{"formula": "Sc4TiAs5", "sg": "I4/m", "xc": "HSE", "DOS within ~0.4 eV of EF [states/eV per atom]": 0.264}
{"formula": "MnIr2Ni6", "sg": "P-1", "xc": "PET-OMat-S (machine-learned potential)", "remark": "not the ground state", "enthalpy of formation [eV atom⁻¹]": -0.04}
{"formula": "CuInGeO4", "sg": "Cc", "case": "substitutional Cr on the Ge site, 1 in every 4 substituted", "xc": "vdW-DF2", "net spin magnetisation per cell [Bohr magnetons]": 2}
{"formula": "cubic tungsten trioxide", "case": "substitutional Ga on the W site, 1 in every 8 substituted", "xc": "r²SCAN", "a [Å]": 3.804, "⟨dNN⟩ (dopant site, 6-fold coordination) [Å]": 1.944, "atomic volume change ΔΩ/Ω0 [%]": 0.580}